DFT results

We ran DFT-LDA on AlB2-type hafnium diboride (+3% uniaxial deformation along [1-100]) and found that its D(E) averaged from about 0.2 eV below to about 0.2 eV above E$_F$ is 0.109 states/eV per atom. When MoV$_2$Se$_4$Te$_2$ (space group P-6m2) is calculated with r2SCAN+rVV10, the D(E) averaged from about 0.2 eV below to about 0.2 eV above E$_F$ is 0.253 states/eV per atom, the spin polarization P close to the Fermi level is 28.96 % and the maximum site-projected spin moment is 1.198 μ_B. When Bi2Te3-type In2Te3 (space group R-3m) (at 1 GPa) is calculated with PBEsol+D3(BJ), the D(E) averaged from about 0.2 eV below to about 0.2 eV above E$_F$ is 0.284 states/eV per atom. We ran LDA (VWN) on Mn$_6$FeInO$_2$ (manganese iron indium oxide) (space group Fm-3m) and found that its D(E) averaged from about 0.2 eV below to about 0.2 eV above E$_F$ is 0.623 states/eV per atom, its spin polarization P close to the Fermi level is -11.95 % and its maximum site-projected spin moment is 2.975 μ_B. We ran TM on LaPo (space group Fm-3m) and found that its D(E) averaged from about 0.2 eV below to about 0.2 eV above E$_F$ is 0.727 states/eV per atom and its mean carrier speed at the Fermi energy is 6.389 10⁵ m/s. We ran DFT (PBEsol) on TaNi6Ge (space group P4/mmm) and found that its D(E) averaged from about 0.2 eV below to about 0.2 eV above E$_F$ is 0.533 states/eV per atom. When RbGeO (space group I4/mmm) (pressurized to 2 GPa) is calculated with vdW-DF2, the D(E) averaged from about 0.2 eV below to about 0.2 eV above E$_F$ is 0.200 states/eV per atom. When Ni$_7$Sb (nickel antimonide) (space group Fm-3m) is calculated with LDA (VWN), the D(E) averaged from about 0.2 eV below to about 0.2 eV above E$_F$ is 1.445 states/eV per atom, the spin polarization P close to the Fermi level is -48.55 % and the maximum site-projected spin moment is 0.482 μ_B. We ran PBEsol+SOC on Fe$_2$PtAl$_3$ intermetallic (space group P4/mmm) and found that its D(E) averaged from about 0.2 eV below to about 0.2 eV above E$_F$ is 0.745 states/eV per atom, its maximum site-projected spin moment is 0.249 μ_B and its maximum magnitude of the site-projected orbital moment is 0.017 μ_B. When Hf4NbN4 (space group I4/m) (at 5 GPa) is calculated with DFT (PBEsol), the D(E) averaged from about 0.2 eV below to about 0.2 eV above E$_F$ is 0.316 states/eV per atom. When IrCu$_3$ intermetallic (space group C2/m) ((001) in-plane biaxial strain of +2%, no out-of-plane cell relaxation) is calculated with r2SCAN meta-GGA, the D(E) averaged from about 0.2 eV below to about 0.2 eV above E$_F$ is 0.673 states/eV per atom, the mean carrier speed at the Fermi energy is 3.793 10⁵ m/s and the direction-averaged in-plane stress σ$_{ip}$ (positive for tension) is 8.255 GPa. We ran HSE06 hybrid DFT on In$_3$AlSb$_4$ (indium aluminum antimonide) (space group P2/m) ([100], [010] shear strain component = +3.6%) and found that its D(E) averaged from about 0.2 eV below to about 0.2 eV above E$_F$ is 0.484 states/eV per atom. We ran r2SCAN meta-GGA on V$_3$NbAl$_2$N$_2$ (vanadium niobium aluminum nitride) (space group P3m1) (ε$_{biax}$ = -3% in the (11-20) plane) and found that its D(E) averaged from about 0.2 eV below to about 0.2 eV above E$_F$ is 0.525 states/eV per atom and its direction-averaged in-plane stress σ$_{ip}$ (positive for tension) is -12.67 GPa. We ran DFT (PBEsol) on CrFe5Al2 (space group I4/mmm) and found that its D(E) averaged from about 0.2 eV below to about 0.2 eV above E$_F$ is 0.898 states/eV per atom, its spin polarization P close to the Fermi level is 39.13 %, its arithmetic mean of the Voigt and Reuss shear moduli is 115.4 GPa, its E$_{VRH}$ is 294.9 GPa, its C11 is 396.8 GPa and its C12 is 84.92 GPa. We ran r2SCAN meta-GGA on CoPd$_4$Ni$_2$Ag intermetallic (space group P4mm) and found that its D(E) averaged from about 0.2 eV below to about 0.2 eV above E$_F$ is 0.946 states/eV per atom, its spin polarization P close to the Fermi level is -69.03 % and its maximum site-projected spin moment is 2.216 μ_B. We ran r2SCAN+rVV10 on Hf$_2$MoSe$_6$ (hafnium molybdenum selenide) (space group C2/m) and found that its D(E) averaged from about 0.2 eV below to about 0.2 eV above E$_F$ is 0.348 states/eV per atom, its spin polarization P close to the Fermi level is 85.30 % and its maximum site-projected spin moment is 1.832 μ_B. We ran HSE06 hybrid DFT on Y$_2$Al$_3$ intermetallic (space group Cmcm) and found that its D(E) averaged from about 0.2 eV below to about 0.2 eV above E$_F$ is 0.649 states/eV per atom. When PtFeP$_2$ (platinum iron phosphide) (space group P2$_1$/m) (with the lattice vectors of RuFeP$_2$) is calculated with DFT (PBEsol), the D(E) averaged from about 0.2 eV below to about 0.2 eV above E$_F$ is 0.555 states/eV per atom. When Zr$_2$Ti$_2$IrCu intermetallic (space group P4/mmm) is calculated with WC, the D(E) averaged from about 0.2 eV below to about 0.2 eV above E$_F$ is 0.604 states/eV per atom. When HfTi5C4 (space group P3m1) (at 4 GPa) is calculated with rev-vdW-DF2, the D(E) averaged from about 0.2 eV below to about 0.2 eV above E$_F$ is 0.332 states/eV per atom. We ran LDA (VWN) on MgSc$_2$CSn (space group P4/mmm) and found that its D(E) averaged from about 0.2 eV below to about 0.2 eV above E$_F$ is 0.152 states/eV per atom. We ran mBEEF on CdSnN2 (space group I41/amd) and found that its D(E) averaged from about 0.2 eV below to about 0.2 eV above E$_F$ is 0.054 states/eV per atom. When Ti$_3$Ge (titanium germanide) (space group Pm-3n) is calculated with r2SCAN meta-GGA, the D(E) averaged from about 0.2 eV below to about 0.2 eV above E$_F$ is 1.421 states/eV per atom, the arithmetic mean of the Voigt and Reuss shear moduli is 59.60 GPa, the E$_{VRH}$ is 155.5 GPa, the C11 is 234.7 GPa, the C12 is 81.36 GPa and the C44 is 50.32 GPa. When Pt$_2$AgNiSi$_4$ (platinum silver nickel silicide) (space group Pm) is calculated with r2SCAN meta-GGA, the D(E) averaged from about 0.2 eV below to about 0.2 eV above E$_F$ is 0.306 states/eV per atom.